gaseous Zn(OMe)2 (name: dimethoxozinc) was studied in ωB97M-V//ωB97X-D3(BJ), where its Zn 4s contribution to the orbital occupied by the extra electron at the optimized anion geometry equals 54 %, its O 2p contribution to the orbital occupied by the extra electron at the optimized anion geometry equals 15 %, its fraction of the relaxed anion's excess-electron orbital outside the occupied free-atom shells equals 24 % and its root-mean-square orbital radius r_rms of the excess electron (relaxed anion) equals 2.1 Å.
gaseous Zn(allyl)Cl (name: (allyl)chlorozinc) was studied in ωB97M-V//ωB97X-D3(BJ), where its Zn 4s contribution to the orbital occupied by the extra electron at the optimized anion geometry equals 47 %, its C 2p contribution to the orbital occupied by the extra electron at the optimized anion geometry equals 19 %, its Cl 3p contribution to the orbital occupied by the extra electron at the optimized anion geometry equals 7 %, its fraction of the relaxed anion's excess-electron orbital outside the occupied free-atom shells equals 22 % and its root-mean-square orbital radius r_rms of the excess electron (relaxed anion) equals 2.4 Å.
gaseous ZnMe(NEtMe) (name: (ethylmethylamido)(methyl)zinc) was studied in ωB97M-V//ωB97X-D3(BJ) (remark: the ion is at best metastable), where its Zn 4s contribution to the orbital occupied by the extra electron at the optimized anion geometry equals 40 %, its C 2p contribution to the orbital occupied by the extra electron at the optimized anion geometry equals 9 %, its C 2s contribution to the orbital occupied by the extra electron at the optimized anion geometry equals 5 %, its fraction of the relaxed anion's excess-electron orbital outside the occupied free-atom shells equals 38 % and its root-mean-square orbital radius r_rms of the excess electron (relaxed anion) equals 2.5 Å.
gaseous ZnH(OEt) (name: ethoxohydridozinc) was studied in ωB97M-V//ωB97X-D3(BJ) (remark: the ion is at best metastable), where its Zn 4s contribution to the orbital occupied by the extra electron at the optimized anion geometry equals 37 %, its H 1s contribution to the orbital occupied by the extra electron at the optimized anion geometry equals 19 %, its O 2p contribution to the orbital occupied by the extra electron at the optimized anion geometry equals 6 %, its fraction of the relaxed anion's excess-electron orbital outside the occupied free-atom shells equals 36 % and its root-mean-square orbital radius r_rms of the excess electron (relaxed anion) equals 2.2 Å.
gaseous ZnEt(OEt) (name: ethoxo(ethyl)zinc) was studied in ωB97M-V//ωB97X-D3(BJ) (remark: the ion is at best metastable), where its Zn 4s contribution to the orbital occupied by the extra electron at the optimized anion geometry equals 40 %, its C 2p contribution to the orbital occupied by the extra electron at the optimized anion geometry equals 12 %, its O 2p contribution to the orbital occupied by the extra electron at the optimized anion geometry equals 5 %, its C 2s contribution to the orbital occupied by the extra electron at the optimized anion geometry equals 5 %, its fraction of the relaxed anion's excess-electron orbital outside the occupied free-atom shells equals 34 % and its root-mean-square orbital radius r_rms of the excess electron (relaxed anion) equals 2.4 Å.
gaseous ZnMe(OSiMe3) (name: methyl(trimethylsiloxo)zinc) was studied in ωB97M-V//ωB97X-D3(BJ) (remark: the ion is at best metastable), where its Zn 4s contribution to the orbital occupied by the extra electron at the optimized anion geometry equals 46 %, its C 2p contribution to the orbital occupied by the extra electron at the optimized anion geometry equals 12 %, its C 2s contribution to the orbital occupied by the extra electron at the optimized anion geometry equals 5 %, its fraction of the relaxed anion's excess-electron orbital outside the occupied free-atom shells equals 30 % and its root-mean-square orbital radius r_rms of the excess electron (relaxed anion) equals 2.4 Å.
Within ωB97M-V//ωB97X-D3(BJ), gaseous Zn(OiPr) (name: isopropoxozinc) is found to have a Zn 4s contribution to the orbital occupied by the extra electron at the optimized anion geometry of 66 %, an O 2p contribution to the orbital occupied by the extra electron at the optimized anion geometry of 20 %, a fraction of the relaxed anion's excess-electron orbital outside the occupied free-atom shells of 9 % and a root-mean-square orbital radius r_rms of the excess electron (relaxed anion) of 2.1 Å.
Within ωB97M-V//ωB97X-D3(BJ), gaseous Zn(OSiH3) (name: (siloxo)zinc) is found to have a Zn 4s contribution to the orbital occupied by the extra electron at the optimized anion geometry of 76 %, an O 2p contribution to the orbital occupied by the extra electron at the optimized anion geometry of 11 %, a fraction of the relaxed anion's excess-electron orbital outside the occupied free-atom shells of 7 % and a root-mean-square orbital radius r_rms of the excess electron (relaxed anion) of 2.0 Å.
gaseous Zn(NiPr2) (name: (diisopropylamido)zinc) was studied in ωB97M-V//ωB97X-D3(BJ), where its Zn 4s contribution to the orbital occupied by the extra electron at the optimized anion geometry equals 65 %, its N 2p contribution to the orbital occupied by the extra electron at the optimized anion geometry equals 14 %, its N 2s contribution to the orbital occupied by the extra electron at the optimized anion geometry equals 6 %, its fraction of the relaxed anion's excess-electron orbital outside the occupied free-atom shells equals 11 % and its root-mean-square orbital radius r_rms of the excess electron (relaxed anion) equals 2.1 Å.